DFT results

When a molybdenum-for-hafnium substitution (MoHf) in monoclinic hafnia (charge 0, spin 1, about C1 symmetry, nucleus: Mo with 7 O at 2.01 to 2.19 Å, part of the defect and with the most spin) is calculated with DD-PBE0 on HSE06 geometries, the site spin magnetisation (Voronoi-cell integration) is 1.626 electrons. We ran HSE06 on C on Si's site in β-Si3N4 in P63/m (charge -3, spin 1/2, about C1 symmetry, nucleus: Si with 4 N at 1.72 to 1.77 Å, 2.92 Å from the atom with the most spin) (remark: this charge is never the stable one) and found that its site spin magnetisation (Voronoi-cell integration) is 0.015 electrons, its local s-channel spin population (PAW-sphere projection) is 0.003 electrons, its p-orbital spin population in the atom's PAW sphere is 0.005 electrons and its d-orbital spin population in the atom's PAW sphere is 0.003 electrons. When an interstitial chromium atom (Cr_{i}) in silicon-I (charge +1, spin 5/2, about Td symmetry, nucleus: Si with 4 Si at 2.36 Å, 6.09 Å from the atom with the most spin, mean of 24 alike) is calculated with DD-PBE0 on HSE06 geometries, the site spin magnetisation (Voronoi-cell integration) is 0.005 electrons. When an interstitial fluorine atom (F_{i}) in α-quartz silica in P3221 (charge 0, spin 1/2, about C1 symmetry, nucleus: Si with 4 O at 1.59 to 1.62 Å, 3.63 Å from the atom with the most spin) is calculated with HSE06, the site spin magnetisation (Voronoi-cell integration) is 0.006 electrons, the local s-channel spin population (PAW-sphere projection) is 0.001 electrons, the p-orbital spin population in the atom's PAW sphere is 0.002 electrons and the d-orbital spin population in the atom's PAW sphere is 0.002 electrons. We ran HSE06 on a vacancy–vacancy defect pair (VC–VC) in 3C-silicon carbide in F-43m (3C polytype, charge +1, spin 1/2, about Cs symmetry, nucleus: Si with 4 C at 1.88 to 1.89 Å, 3.05 Å from the atom with the most spin, mean of 2 alike) and found that its site spin magnetisation (Voronoi-cell integration) is 0.014 electrons, its local s-channel spin population (PAW-sphere projection) is 0.002 electrons, its p-orbital spin population in the atom's PAW sphere is 0.006 electrons and its d-orbital spin population in the atom's PAW sphere is 0.003 electrons.